Simulation summary

Pd4SiP (space group No. 62) by DFT (r2SCAN) -> energy of formation -0.59 eV/atom
CsRbSiSe3 (space group No. 12) by r2SCAN+rVV10 -> energy of formation -1.16 eV/atom
SrPt2Zn5 (space group No. 71) by DFT (r2SCAN) -> energy of formation -0.50 eV/atom
GdY3Ni4 (space group No. 6) by DFT (r2SCAN) -> energy of formation -0.36 eV/atom